Computed values

monoclinic SnPtSe₄ in P2/m, no. 10, at 6 GPa
functional: PBE+D3(BJ)
lattice constant a: 4.938 Å
lattice constant b: 3.783 Å
lattice constant c: 6.530 Å
density: 8.571 g/cm³
mean distance to the nearest neighbour: 2.543 Å
mean distance from the Sn site to its 6 nearest neighbours: 2.684 Å

orthorhombic VPtNi in Imm2, no. 44
functional: DFT (LDA)
energy of formation: -0.47 eV per atom

orthorhombic AlB₃P₄ in Imm2, no. 44
functional: PBE+D3(BJ)
energy of formation: 0.25 eV per atom

Cd6S3Se2Te in P3m1, +1.5% biaxial strain in the (0001) plane
functional: DFT-HSE06
calculated smallest direct gap: 0.826 eV

Ge2SSe in Pmn21
functional: rev-vdW-DF2
hole mass (harmonic mean over directions): 0.301 m_e

CuAu-ordered GaAlN₂
functional: DFT (LDA)
hole mass (harmonic mean over directions): 0.514 m_e

tetragonal In₂GaP₂As in I-4m2, no. 119
functional: DFT-PBEsol
elastic Debye temperature: 300.9 K

trigonal Al₃SbAs₂ in P3m1, no. 156, -1.5% biaxial strain in the (0001) plane
functional: GLLB-SC
mean electron mass: 0.34 electron masses

rhombohedral NaLa₂FeO₆ in R-3, no. 148, -1% biaxial strain in the (11-20) plane
functional: DFT-PBEsol
remark: doubtful
mean electron mass: 1.32 electron masses

elpasolite CLYC in Fm-3m, no. 225, +1% uniaxial strain along [110]
functional: optB88-vdW
remark: doubtful
hole mass (harmonic mean over directions): 1.573 m_e

orthorhombic Ti₃Al₅ in Pmmm, no. 47, +3% biaxial strain in the (001) plane
functional: MACE-MPA-0 (machine-learned potential)
energy relative to the unstrained cell: 15.14 meV/atom
mean in-plane stress, positive in tension: 4.658 GPa

monoclinic TaTi₂NiSi₄ in Pm, no. 6
functional: DFT-PBE
mean distance from the Ta site to its 14 nearest neighbours: 2.924 Å

BiGaO3 in R3c
functional: SevenNet-l3i5 (machine-learned potential)
energy of formation: -1.50 eV per atom

orthorhombic TiVSi₂ in Pmmm, no. 47
functional: DFT-PBE
volume: 13.8 Å³ per atom

Ag2H2PCl in Pm, +0.5% biaxial strain in the (100) plane
functional: PBE+D3(BJ)
longest distance from Cl to its first shell of neighbours: 1.400 Å

tetragonal Mg₂CdPI₂Cl in P4/mmm, no. 123
functional: PET-OMAD-S (machine-learned potential)
lowest optical phonon at the zone centre (negative if imaginary): -87.71 cm⁻¹